With RPBE, we obtain for Ag bulk diffusion in Mo (bcc) (remark: the same calculation in r2SCAN missed its lab check) an energy of the substitutional Ag above the most stable state of Ag there of 0.00 eV and an energy of the pair of substitutional Ag and a vacancy on Mo sites above the most stable state of Ag there of 2.28 eV. With r2SCAN+rVV10, we obtain for Al/Ru(0001) (single adatom, 1.5% biaxial compression) (remark: the program warned about an electronic state) an energy in the hcp hollow less that in the fcc hollow of -0.107 eV. Calculations on the gas-phase oxidative addition Ru(cymene) + CH4 → RuH(cymene)(CH3) (cymene: p-cymene) with PBE0-D3(BJ)//ωB97X-D3(BJ) (ωB97X-V for some structures) (remark: the same calculation in ωB97M-V missed its lab check on transition metals' reaction enthalpies) yield a reaction enthalpy at 298 K of -84.3 kJ/mol. With HSE06, we obtain for an O vacancy with added 2 H near the interface of HfO2 on Si(001) (1.1 Å into the amorphous HfO2 from interface 1, the upper (001) face of Si against HfO2) (remark: one site in one model; shallow levels aren't counted) a stable charge with the Fermi level at the VBM of Si of 2 e and a stable charge with the Fermi level at the CBM of Si of 0.00 e. Calculations on an O atom (bonded to 4 In; 2.94 Å from the defect) (the lower in coupling of 2 such) at an O vacancy holding two H (charge 0; as two H on metals; the missing O was bonded to 4 In; nearest metals In at 2.2 Å, In at 2.2 Å, In at 2.2 Å, In at 2.4 Å and In at 3.7 Å) in a-In-Ga-O (cation ratio In:Ga = 3:1) with r2SCAN (remark: such values missed their lab check; a learned potential made the glass) yield a quadrupole coupling C_Q of ¹⁷O of -1.89 MHz and a field-gradient asymmetry η of 0.71. Calculations on a free-standing 1.03 nm diameter [10-10] nanowire of Pd2Al3 (P-3m1) (38 atoms per repeat, as Al22Pd16) with r2SCAN yield a share of the bulk's bonds lost in the ideal cut (bonds of up to 3.08 Å) of 23 % and a share of undercoordinated atoms in the ideal cut of 74 %. Calculations on a wurtzite-structured AlN(0001) thin film with ruthenium (0001) top and bottom electrodes shorted together (8 cation planes thick, hcp Ru strained to fit the film, abrupt single-domain model, with 1/3 N added for each outermost cation at its top interface, polarized toward the top interface) with PBEsol on r2SCAN+rVV10 geometries (remark: not checked against measurements; includes any change in the interface's reconstruction) yield an energy change from the stoichiometric interface (relative to N2 at 0 K, uncorrected) of -1.07 eV per N added. Calculations on an ordered monolayer of the phosphonic acid C12H24F3O3P (R-PO(OH)2 → RPO3H* + ½ H2, R = 12,12,12-trifluorododecyl) on bare (110) surface of RuAl (3.19 × 10¹⁴ molecules/cm², 2 per cell) with optB88-vdW on rev-vdW-DF2 geometries (remark: not checked against measurements; r2SCAN+rVV10's magnetism here may be an artefact) yield a reaction energy per molecule (from the uncoated surface and the gas, negative if favourable) of -3.51 eV. Calculations on the reaction Ge-S + H2 → Ge-H + H-S of one molecule with one Ge-S bond in GeS₂ in the amorphous state (one representative site, d(Ge–S) = 2.26 Å, ∠Ge–S–Ge = 83°, attacked Ge bound to 4 S, leaving S to 2 Ge) with transition-state theory on r2SCAN+rVV10 (remark: not checked against measurements; a learned potential made the glass; no tunnelling or back reaction) yield a log10 of the prefactor in s⁻¹ (including the zero-point term, 900 °C) of 10.3. With optB88-vdW//rev-vdW-DF2, we obtain for Rh(MeCp)(chd) adsorbed on Rh(100) (chd: 1,3-cyclohexadiene) (remark: the same calculation in rev-vdW-DF2 missed its lab check on binding energies; an adsorbed state has a lower form, perhaps behind a barrier) a harmonic free energy of adsorption at 10 Pa (200 °C) of -0.45 eV, a harmonic free energy of adsorption at 10 Pa (300 °C) of -0.18 eV and a harmonic free energy of adsorption at 10 Pa (400 °C) of 0.09 eV. Calculations on La_i in amorphous Ta₃₉Al₁₄N₄₇ (starting positions at the largest voids, after relaxation, mean over sites) with PBEsol on r2SCAN geometries (remark: not checked against measurements; a learned potential made the glass) yield a solution energy (against bulk La) of 0.05 eV. Calculations on planar-constrained hexagonal h-GaN with 16.7% of the cations replaced by Ca and 16.7% by Zr (Ga₃₂Ca₈Zr₈N₄₈ SQS supercell, one configuration, coherent with wurtzite (0001) at +2% biaxial strain) with PBEsol (remark: not checked against measurements) yield a lattice constant a of 3.423 Å and a lattice constant c of 4.827 Å.